Computed values

Compound; System; Theory; Mean Bader charge of Ca [e]; Mean Bader charge of Zr [e]; Mean Bader charge of O [e]
antipolar orthorhombic (Pbca) ZrO2 with Ca on 6.25% of the cation sites and compensating vacancies on 3.12% of the O sites; clamped to the polar phase's (111) plane at +2% biaxial strain, in its own lowest orientation, one quasi-random Zr30Ca2O62 cell; r²SCAN+rVV10; 1.60; 2.68; -1.35